{"compound": "ScZrCoZn", "space_group": "P4mm, #99", "system": "under +4.5% shear between [001] and [100]", "method": "WC", "net magnetic moment μ [μB/atom]": 0.14}